When CdLaY₂ in P4/mmm, #123 is calculated with DFT (LDA), the E_form is -0.2 eV atom⁻¹.

We ran PET-OMAD-S (machine-learned potential) on Cd₇S₂Se₃Te₂ in R3m, #160 and found that its bulk elastic modulus is 49 GPa.

When AcAs₄K₂LaLi₄ in C2/m, #12 (under biaxial strain of +0.5% in the (001) plane) is calculated with DFT (PBEsol), the frequency of the lowest Γ-point optical mode (negative values denote imaginary frequencies) is 66.43 cm-1.

When At₂FY in Cm, #8 is calculated with HSE06+D3(BJ), the V/N is 28 Å³ per atom.

When Na2LaO6I in R-3 (+2% biaxial strain in the (11-20) plane, other dimensions held) is calculated with DFT (PBEsol) (remark: without LO-TO splitting), the highest Γ-point phonon frequency is 709 cm-1.

We ran HISS on F₃NO₄Sn₃ in R3, #146 and found that its calculated band-gap energy is 3.3 eV.

We ran r²SCAN+D3(BJ)-ATM+SOC on In3GaSe4I4 in P1 (remark: doubtful: it includes the strain energy of another functional's geometry) and found that its E_form is -0.8 eV atom⁻¹.

We ran DFT (r2SCAN) on Be₄O₃S in Amm2, #38 (under biaxial strain of -1% in the (001) plane) and found that its unit-cell parameter a is 2.866 Å, its lattice constant b is 6.619 Å, its lattice constant c is 7.387 Å, its density is 2.752 g/cm3, its average nearest-neighbour interatomic distance is 1.681 Å and its smallest first-neighbour distance of beryllium is 1.590 Å.